DFT results

According to r²SCAN+rVV10, antipolar orthorhombic (Pbca) Hf0.5Zr0.5O2 with uncompensated vacancies on 1.56% of the O sites (clamped to the polar phase's (111) plane at +2% biaxial strain, in its own lowest orientation, one quasi-random Hf16Zr16O63 cell) has a volume/cation of 34.08 Å³ and a (σ<sub>xx</sub> + σ<sub>yy</sub>)/2 with z along the plane normal, tensile positive of 8.4 GPa.